DFT results

| Compound | Space group | Case | Functional | Remark | Result |
|---|---|---|---|---|---|
| NbRuCo | No. 74 | - | DFT (PBE) | - | density of states N(E) averaged over approximately EF ± 0.2 eV 1.353 states/eV per atom |
| Ta2TiVC4 | C2/m | -2.4% uniaxial strain along [010] | PW91 | - | density of states N(E) averaged over approximately EF ± 0.2 eV 0.400 states/eV per atom |
| Hf2Au3In3 | No. 38 | - | DFT (PBE) | - | density of states N(E) averaged over approximately EF ± 0.2 eV 0.487 states/eV per atom |
| Mn3AgZn4 | No. 65 | with the lattice vectors of Mn3CuZn4 | DFT (PBEsol) | - | density of states N(E) averaged over approximately EF ± 0.2 eV 0.640 states/eV per atom; spin polarization near EF -46.39 %; maximum local spin moment 2.772 μB |
| ordered RuCl0.5Br2.5 | No. 38 | -1.5% [100] uniaxial strain | DFT (PBE) | - | density of states N(E) averaged over approximately EF ± 0.2 eV 0.706 states/eV per atom |
| InAlGe | No. 194 | pressurized to 8 GPa | DFT (PBEsol) | doubtful | density of states N(E) averaged over approximately EF ± 0.2 eV 0.476 states/eV per atom |
| HfZrSiGe | No. 6 | +2% equibiaxial strain in (001), other strain components zero | DFT (r2SCAN) | - | density of states N(E) averaged over approximately EF ± 0.2 eV 0.306 states/eV per atom; ΔE vs. the undeformed cell 14.20 meV/atom; mean in-plane normal stress in the tension-positive convention 6.208 GPa |
| nickel monogermanide | No. 198 | - | DFT (PBE) | - | density of states N(E) averaged over approximately EF ± 0.2 eV 0.387 states/eV per atom |
| PdPt3Ge2Si2 | Pm | +2.4% biaxial strain in the (001) plane, other dimensions held | DFT-LDA | - | density of states N(E) averaged over approximately EF ± 0.2 eV 0.276 states/eV per atom |
| B1 zirconium(III) nitride | - | -0.8% [110] uniaxial strain | rev-vdW-DF2 | - | density of states N(E) averaged over approximately EF ± 0.2 eV 0.330 states/eV per atom; average vF 10.22 10⁵ m/s; ΔE vs. the undeformed cell 0.769 meV/atom; σ_uniaxial (tensile > 0) -2.659 GPa |
| LaMnCu | Imma | - | DFT (PBE) | not the ground state | density of states N(E) averaged over approximately EF ± 0.2 eV 1.265 states/eV per atom; spin polarization near EF -39.79 %; maximum local spin moment 3.037 μB |
| MoZrN2 | P-6m2 | on the lattice of HfZrN2 | DFT (PBEsol) | - | density of states N(E) averaged over approximately EF ± 0.2 eV 0.705 states/eV per atom |
| Mg3GaC | No. 221 | - | DFT (PBEsol) | - | density of states N(E) averaged over approximately EF ± 0.2 eV 0.333 states/eV per atom; Hill shear modulus 46.26 GPa; Hill Young's modulus EH 113.0 GPa; single-crystal elastic constant C11 136.4 GPa; single-crystal elastic constant C12 33.32 GPa; single-crystal elastic constant C44 43.02 GPa |
| Ba2Ag2CSe | P-6m2 | - | DFT (PBE) | doubtful | density of states N(E) averaged over approximately EF ± 0.2 eV 0.086 states/eV per atom |
| BaNi2Bi2O | No. 123 | - | DFT (PBEsol) | doubtful | density of states N(E) averaged over approximately EF ± 0.2 eV 0.675 states/eV per atom |
| BaNbS3 | No. 194 | - | r2SCAN+D3(BJ)-ATM | - | density of states N(E) averaged over approximately EF ± 0.2 eV 0.277 states/eV per atom |
| titanium monosilicide | No. 194 | - | rSCAN | doubtful | density of states N(E) averaged over approximately EF ± 0.2 eV 0.434 states/eV per atom |
| titanium digermanide | No. 139 | - | DFT-LDA | - | density of states N(E) averaged over approximately EF ± 0.2 eV 0.942 states/eV per atom; average vF 4.125 10⁵ m/s |
| In4C2Ge | No. 160 | pressurized to 4 GPa | DFT-LDA | doubtful: the average over energy may be far from the value at the Fermi level itself, and can even change the other way | density of states N(E) averaged over approximately EF ± 0.2 eV 0.327 states/eV per atom |
| CuTaTe3 | Amm2 | - | DFT (PBEsol) | - | density of states N(E) averaged over approximately EF ± 0.2 eV 0.604 states/eV per atom |
| Fe2ZrSi2 | I4/mmm | -2.4% biaxial strain in the (001) plane | DFT (PBE) | - | density of states N(E) averaged over approximately EF ± 0.2 eV 0.969 states/eV per atom; ΔE vs. the undeformed cell 13.19 meV/atom; mean in-plane normal stress in the tension-positive convention -6.308 GPa |
| PtNiSi | No. 194 | - | DFT (PBE) | - | density of states N(E) averaged over approximately EF ± 0.2 eV 0.561 states/eV per atom |
| TaInS2 | No. 194 | - | DFT (PBEsol) | - | density of states N(E) averaged over approximately EF ± 0.2 eV 0.401 states/eV per atom |
| TaPtS4 | No. 10 | - | PBE+rVV10L | - | density of states N(E) averaged over approximately EF ± 0.2 eV 0.588 states/eV per atom |